Simulation summary

crystal  space group  case  functional  result
Al$_{5}$N$_{5}$O$_{11}$Re$_{4}$Zn$_{3}$  R3m  (11-20) slab  r2SCAN  E$_{surf}$ 2.26 J/m2
ordered InSb$_{0.5}$P$_{0.5}$  I-42d  substitutional Ca impurity at the In site  the study of a defect (r2SCAN, against HSE06's band edges)  defect formation energy for a midgap Fermi level, minimized over the allowed atomic chemical potentials 1.55 eV